| formula | symmetry | system | functional | result |
|---|---|---|---|---|
| rhombohedral SrBa2Zn2Ga2 | R-3m | - | r2SCAN meta-GGA | ρ_calc 4.415 g/cm3; mean nearest-neighbour distance 2.943 Å; length of lattice vector a 4.519 Å; c-axis lattice parameter 40.35 Å; avg. NN distance at the Ba site (10 neighbors) 3.849 Å |
| tetragonal TiMoRu3Ir3 | P4mm | - | r2SCAN meta-GGA | ρ_calc 14.96 g/cm3; mean nearest-neighbour distance 2.687 Å; length of lattice vector a 3.851 Å; c-axis lattice parameter 7.663 Å; avg. NN distance at the Ir site (12 neighbors) 2.721 Å |
| cubic Nb6InSn | Pm-3 | -1% axial strain in the [001] direction | r2SCAN meta-GGA | ρ_calc 8.807 g/cm3; mean nearest-neighbour distance 2.699 Å; d_min(Sn–first shell) 2.948 Å; maximum distance from Sn to its first-shell neighbors 2.964 Å; mean ε_trans 0.411 % |
| trigonal ordered ZnSe0.625Te0.375 | P3m1 | - | r2SCAN meta-GGA | ρ_calc 5.420 g/cm3; mean nearest-neighbour distance 2.496 Å; length of lattice vector a 4.123 Å; c-axis lattice parameter 27.07 Å; avg. NN distance at the Zn site (4 neighbors) 2.531 Å |
| tetragonal NaAgS | P4/nmm | - | HSE06 hybrid DFT | ρ_calc 4.512 g/cm3; mean nearest-neighbour distance 2.740 Å; length of lattice vector a 4.138 Å; c-axis lattice parameter 7.002 Å; avg. NN distance at the Ag site (4 neighbors) 2.699 Å |
| Ta5Mo3 | Cmmm | - | r2SCAN meta-GGA | ρ_calc 14.55 g/cm3; mean nearest-neighbour distance 2.753 Å; length of lattice vector a 9.010 Å; cell length b 9.343 Å; c-axis lattice parameter 3.234 Å; avg. NN distance at the Ta site (8 neighbors) 2.813 Å |
| monoclinic Cs2OsO2Cl4 | C2/m | - | r2SCAN meta-GGA | ρ_calc 4.263 g/cm3; mean nearest-neighbour distance 2.376 Å; length of lattice vector a 11.81 Å; cell length b 7.207 Å; c-axis lattice parameter 5.870 Å; β (conventional cell) 100.8 degrees |
| Ti4O2PSe | P-6m2 | - | r2SCAN meta-GGA | ρ_calc 5.393 g/cm3; mean nearest-neighbour distance 2.250 Å; length of lattice vector a 3.279 Å; c-axis lattice parameter 11.02 Å; avg. NN distance at the O site (6 neighbors) 2.151 Å |